Calculations on CdSbSe3 in R-3 with r2SCAN+D3(BJ) yield an enthalpy of formation of -0.30 eV atom⁻¹.

With r2SCAN, we obtain for monoclinic Cu2HgTiSSe3 in Cm (remark: doubtful) a direction-averaged hole mass mh (harmonic mean) of 0.724 m0.